{"compound": "NbMoS4", "space_group": "No. 187", "system": "tantalum substitutional on niobium, under +3% of biaxial strain in the (0001) plane, 1 in 4", "method": "optB88-vdW", "remark": "doubtful: it includes the strain energy of another functional's geometry", "energy of substitution [eV]": 0.00}
{"compound": "CdCr2Se4", "space_group": "No. 141", "system": "lead substitutional on chromium, 1 in 8", "method": "LDA", "remark": "doubtful: it includes the strain energy of another functional's geometry", "energy of substitution [eV]": 0.73}
{"compound": "Ta2AsP", "space_group": "Imm2", "system": "Se substituting for P, 1 in 9", "method": "PBE", "energy of substitution [eV]": 1.03}
{"compound": "BiRuO3", "space_group": "No. 161", "system": "tin substitutional on bismuth, 1 in 6", "method": "PET-OMAD-S (machine-learned potential)", "energy of substitution [eV]": -0.32}
{"compound": "ScNbSi4", "space_group": "No. 139", "system": "tungsten substitutional on niobium, 1 in 4", "method": "PBEsol", "energy of substitution [eV]": 1.46}
{"compound": "CaCuP", "space_group": "No. 194", "system": "lead substitutional on copper, 1 in 8", "method": "PBEsol", "energy of substitution [eV]": 2.62}
{"compound": "In7As4Sb3", "space_group": "No. 1", "system": "tin substitutional on indium (site 2 of 4), 1 in 14", "method": "PBE", "remark": "doubtful", "energy of substitution [eV]": 0.54}
{"compound": "Ga3AsSb2", "space_group": "No. 156", "system": "germanium substitutional on arsenic, 1 in 4", "method": "PBE", "energy of substitution [eV]": 0.71}
{"compound": "ordered Ge0.25Si0.75", "space_group": "No. 10", "system": "aluminum substitutional on silicon (next to 1 Ge and 3 Si), 1 in 24", "method": "LDA", "energy of substitution [eV]": 0.76}
{"compound": "ordered Sn0.75Ge0.25O2", "space_group": "No. 3", "system": "indium substitutional on tin (site 1 of 3), 1 in 6", "method": "PBEsol", "energy of substitution [eV]": 2.20}
{"compound": "ordered Ga0.5Al0.5As", "space_group": "No. 1", "system": "tin substitutional on aluminum (site 1 of 3), 1 in 6", "method": "WC", "remark": "doubtful: it includes the strain energy of another functional's geometry", "energy of substitution [eV]": 1.58}
{"compound": "cubic perovskite KZnF3", "system": "copper substitutional on zinc, 1 in 8", "method": "PBE", "energy of substitution [eV]": 2.61}
{"compound": "Th2N2BrCl", "space_group": "No. 11", "system": "tellurium substitutional on bromine, 1 in 4", "method": "MACE-MPA-0 (machine-learned potential)", "energy of substitution [eV]": 1.45}
{"compound": "NaCl-type LiH", "system": "cobalt substitutional on lithium, 1 in 27", "method": "AM05", "remark": "doubtful: it includes the strain energy of another functional's geometry", "energy of substitution [eV]": 1.26}
{"compound": "CsOs2O6", "space_group": "I41/amd", "system": "H substituting for O, 1 in 24", "method": "PBE", "remark": "doubtful: it includes the strain energy of another functional's geometry", "energy of substitution [eV]": 2.34}
{"compound": "TaWS2Se2", "space_group": "No. 187", "system": "bismuth substitutional on tantalum, 1 in 4", "method": "optB88-vdW", "energy of substitution [eV]": 4.90}